## tin(IV) oxide (SnO₂) (Pnma), neutral H interstitial, in the oxygen-rich limit, using a cell of 48 atoms
HSE06 results
remark: doubtful: it includes the strain energy of another functional's geometry
ΔE_f: -0.02 eV